First-principles data

monoclinic HfO2 (space group P21/c), Ca on Hf's site next to a vacancy of O, charge +1, spin 1/2, on the O site with 3 Hf at a mean 2.08 Å, about C1 symmetry, nucleus: Hf with 7 O at 2.02 to 2.24 Å, 2.12 Å from the atom with the most spin by HSE06 (remark: this charge is never the stable one; the isotropic part lacks core polarization) => smallest-magnitude principal value of the ¹⁷⁷Hf hyperfine tensor -17.4 MHz, ¹⁷⁷Hf principal hyperfine coupling constant (middle by magnitude) -18.2 MHz, ¹⁷⁷Hf A-tensor eigenvalue of largest magnitude -19.7 MHz
HfZrO4 (space group Pc), F on O's site next to N on O's site, polar orthorhombic phase, Hf and Zr in alternate (001) planes, charge +1, spin 1/2, on the O site with 1 Hf and 2 Zr at a mean 2.11 Å and the O site with 2 Hf and 1 Zr at a mean 2.11 Å, about C1 symmetry, nucleus: Hf with 5 O at 2.04 to 2.20 Å, 1 N at 2.17 Å and 1 F at 2.31 Å, 2.17 Å from the atom with the most spin by HSE06 (remark: this charge is never the stable one; the isotropic part lacks core polarization) => smallest-magnitude principal value of the ¹⁷⁷Hf hyperfine tensor -16.2 MHz, ¹⁷⁷Hf principal hyperfine coupling constant (middle by magnitude) -17.2 MHz, ¹⁷⁷Hf A-tensor eigenvalue of largest magnitude -18.9 MHz